Simulation summary

crystal; symmetry; system; functional; nearest-neighbor Si-Sb distance (charge state +1) [Å]; magnitude of the Si displacement from its lattice site for defect charge +1 [Å]
zinc-blende GaSb; #216; Ga-site Si; DD-RSH-CAM; 2.60; 0.00